| crystal | space group | theory | mean density of states in a window of roughly ±0.4 eV centred on EF [states/eV per atom] | largest local magnetic moment (spin contribution) [Bohr magnetons] |
|---|---|---|---|---|
| CrVSe2 | C2/m | DFT (PBE) | 0.628 | 3.413 |